{"compound": "orthorhombic hafnium platinum silicide HfPtSi₂", "space_group": "Pmn2₁", "method": "PBEsol", "lattice parameter a [angstrom]": 4.080, "cell length b [angstrom]": 5.696, "length of lattice vector c [angstrom]": 5.238}
{"compound": "1T-germanium diiodide", "system": "Ga_Ge center, 1 in 9", "method": "rev-vdW-DF2", "lattice parameter a [angstrom]": 4.233, "length of lattice vector c [angstrom]": 6.892, "average nearest-neighbor distance at the 6-coordinate dopant site [angstrom]": 3.012, "relative change in volume per atom [%]": -0.956}